DFT results

| Crystal | Symmetry | System | Functional | Remark | Result |
|---|---|---|---|---|---|
| CuF3 | Im-3, cubic | - | DFT (r2SCAN) | - | density of states N(E) averaged over approximately E_F ± 0.4 eV 0.356 states/eV per atom |
| Sc6Ge2N | Fm-3m, cubic | - | DFT (r2SCAN) | - | density of states N(E) averaged over approximately E_F ± 0.4 eV 0.990 states/eV per atom |
| MgZnSe2(100) surface | Pmn21, orthorhombic | 8.2 Å thick | r²SCAN+D3(BJ) | - | conduction band minimum below the vacuum level 3.39 eV |
| Cd5SSeTe3(010) surface | Cm, monoclinic | 8.9 Å thick | HISS | - | calculated E_g^dir 2.584 eV |
| CdNiC2O6 | R-3 | - | DFT (r2SCAN) | - | unit-cell edge length a 4.757 Å; c lattice constant 15.52 Å |
| Ac2SiBr2 | P-3m1, trigonal | - | rev-vdW-DF2 | doubtful: it includes the strain energy of another functional's geometry | heat of formation -1.54 eV per atom |
| Ca2Au3Zn4Sn | C222, orthorhombic | - | GAM | - | density of states N(E) averaged over approximately E_F ± 0.4 eV 0.404 states/eV per atom |
| Nb3B4 | Immm, orthorhombic | - | BEEF-vdW | doubtful: it includes the strain energy of another functional's geometry | heat of formation -0.80 eV per atom |